r²SCAN gives tetragonal Sn2Pd9Hf (#123) a dNN(Hf–Pd) of 2.80 Å, a minimum Pd–Pd interatomic distance of 2.80 Å and a dNN(Pd–Sn) of 2.83 Å.
r²SCAN predicts that triclinic Ba2As2TeO9 (#2) has a dNN(As–O) of 1.65 Å, a dNN(Te–O) of 1.93 Å and a dNN(Ba–O) of 2.67 Å.
r²SCAN predicts that tetragonal Ga4Pt3ScLa2 (#115) has a dNN(Pt–Ga) of 2.49 Å, a dNN(Sc–Ga) of 2.73 Å and a dNN(La–Pt) of 3.26 Å.
r²SCAN predicts that orthorhombic GaCuNi14 (#38) has a dNN(Ni–Ga) of 2.46 Å, a minimum Ni–Ni interatomic distance of 2.46 Å and a dNN(Ni–Cu) of 2.47 Å.
r²SCAN predicts that Cs2EuF5 (C2/m) has a dNN(Eu–F) of 2.19 Å and a dNN(Cs–F) of 2.95 Å.
r2SCAN+rVV10 gives Tl3Mg2USe6 (C2/m) a dNN(U–Se) of 2.76 Å, a dNN(Mg–Se) of 2.77 Å and a dNN(Tl–Se) of 3.26 Å.
r²SCAN gives tetragonal copper bismuth oxide (#108) a dNN(Cu–O) of 1.93 Å and a dNN(Bi–O) of 2.20 Å.
r2SCAN+U gives orthorhombic CuCdAsO5H (#62) a dNN(H–O) of 0.99 Å, a dNN(As–O) of 1.68 Å, a dNN(Cu–O) of 1.90 Å and a dNN(Cd–O) of 2.24 Å.
r2SCAN+rVV10 predicts that Y4BiS2 (Cmcm) has a dNN(Y–S) of 2.67 Å and a dNN(Y–Bi) of 3.09 Å.
r²SCAN gives Ca2Ni2Ge (C2/c) a dNN(Ni–Ge) of 2.40 Å and a dNN(Ca–Ni) of 2.90 Å.
r2SCAN+rVV10 predicts that monoclinic BaLi2Cs2I6 (#12) has a dNN(Li–I) of 2.61 Å, a dNN(Ba–I) of 3.38 Å and a dNN(Cs–I) of 3.83 Å.
r²SCAN predicts that hexagonal Ga3Zn3Ag (#176) has a minimum Zn–Zn interatomic distance of 2.60 Å, a dNN(Ag–Zn) of 2.75 Å and a dNN(Zn–Ga) of 2.76 Å.
r²SCAN gives Sc2Pd2Ga (Immm) a dNN(Pd–Ga) of 2.58 Å and a dNN(Sc–Pd) of 2.72 Å.
r2SCAN+rVV10 predicts that rhombohedral EuCaPBr (#160) has a dNN(Ca–P) of 2.84 Å, a dNN(Eu–P) of 2.90 Å and a dNN(Ca–Br) of 3.17 Å.
r²SCAN gives hexagonal In2RhMg6 (#189) a dNN(Mg–Rh) of 2.66 Å and a dNN(Mg–In) of 3.06 Å.
r²SCAN gives hexagonal GaNiLa3S7 (#173) a dNN(Ga–S) of 2.24 Å, a dNN(Ni–S) of 2.46 Å and a dNN(La–S) of 2.89 Å.
r²SCAN gives tetragonal Ni2FeNb (#123) a dNN(Nb–Fe) of 2.58 Å and a minimum Ni–Ni interatomic distance of 2.58 Å.
r2SCAN+rVV10 predicts that orthorhombic AgIO2F2 (#63) has a dNN(I–O) of 1.80 Å, a dNN(I–F) of 2.01 Å and a dNN(Ag–O) of 2.21 Å.
r2SCAN+U+rVV10 gives monoclinic CuTlRbCl4 (#11) a dNN(Cu–Cl) of 2.20 Å, a dNN(Tl–Cl) of 3.15 Å and a dNN(Rb–Cl) of 3.25 Å.
r²SCAN predicts that rhombohedral OsBi2NaO6 (#146) has a dNN(Os–O) of 1.97 Å, a dNN(Na–O) of 2.23 Å and a dNN(Bi–O) of 2.33 Å.
r²SCAN gives TmOs2 (P63/mmc) a minimum Os–Os interatomic distance of 2.54 Å and a dNN(Tm–Os) of 3.08 Å.
r²SCAN predicts that hexagonal Zn3AuRh2Y3 (#189) has a dNN(Au–Zn) of 2.70 Å, a dNN(Rh–Zn) of 2.71 Å and a dNN(Y–Rh) of 2.91 Å.
r2SCAN+rVV10 predicts that monoclinic BeRbI3 (#12) has a dNN(Be–I) of 2.38 Å and a dNN(Rb–I) of 3.73 Å.
r²SCAN gives orthorhombic Ta5Sr5O17 (#58) a dNN(Ta–O) of 1.85 Å and a dNN(Sr–O) of 2.48 Å.